Simulation summary

formula	space group	system	method	remark	result
SnZnTi4N2	P-6m2, hexagonal	+1% biaxial strain in the (0001) plane	PBE	-	density of states within about 0.2 eV of the Fermi energy 0.569 states/eV per atom
ordered W0.8Mo0.2C	Cm, monoclinic	-	LDA	-	density of states within about 0.2 eV of the Fermi energy 0.167 states/eV per atom
Ta2WMo2C5	P3m1	+3% biaxial strain in the (0001) plane, other dimensions held	PBE	-	density of states within about 0.2 eV of the Fermi energy 0.432 states/eV per atom
Nb2BAs	P63/mmc, hexagonal	on the lattice of Nb2CAs	LDA	-	density of states within about 0.2 eV of the Fermi energy 0.303 states/eV per atom
Fe2PtNi	R-3m	-	PBEsol	doubtful	density of states within about 0.2 eV of the Fermi energy 0.884 states/eV per atom; spin polarization near EF -60.38 %
BaInBi	I41md	-	WC	-	density of states within about 0.2 eV of the Fermi energy 0.518 states/eV per atom
WTaC2	R-3m, rhombohedral	-	PBEsol	-	density of states within about 0.2 eV of the Fermi energy 0.369 states/eV per atom; average vF 7.542 10⁵ m/s
Cu2PtCo	Pmmm, orthorhombic	on the lattice of CoPtNi2	PBEsol	-	density of states within about 0.2 eV of the Fermi energy 1.092 states/eV per atom; average vF 2.647 10⁵ m/s; spin polarization near EF -67.57 %; largest atomic spin magnetic moment 1.678 Bohr magnetons; free-carrier plasma energy averaged over all directions 5.803 eV; direction-averaged ρλ 7.214 10⁻¹⁶ Ω m²
TaRu	P4/mmm	+2% biaxial strain in the (110) plane	PBEsol	-	density of states within about 0.2 eV of the Fermi energy 0.985 states/eV per atom; average vF 5.039 10⁵ m/s; energy difference ΔE with respect to the unstrained lattice 10.67 meV per atom; ⟨σ∥⟩ (tension positive) 5.561 GPa
HfGe	P-3m1, trigonal	-	LDA	-	density of states within about 0.2 eV of the Fermi energy 0.537 states/eV per atom; average vF 4.662 10⁵ m/s
Au3AgSe2	R-3m, rhombohedral	-	LAK	-	density of states within about 0.2 eV of the Fermi energy 0.458 states/eV per atom
SnHfSe2Te2	-	sheet	LDA	-	density of states within about 0.2 eV of the Fermi energy 0.272 states/eV per atom
ReSnTe4	P-6m2, hexagonal	-	r²SCAN+rVV10	-	density of states within about 0.2 eV of the Fermi energy 0.624 states/eV per atom
HfZrCrN3	I4mm, tetragonal	on the lattice of CrTiHfN3	PBEsol	-	density of states within about 0.2 eV of the Fermi energy 0.319 states/eV per atom; spin polarization near EF -7.04 %; largest atomic spin magnetic moment 2.104 Bohr magnetons
Sr2NbSnO6	I4/m	-	WC	-	density of states within about 0.2 eV of the Fermi energy 0.186 states/eV per atom
WTaN2	P3m1, trigonal	+3% biaxial strain in the (0001) plane	LDA	-	density of states within about 0.2 eV of the Fermi energy 0.649 states/eV per atom; average vF 3.163 10⁵ m/s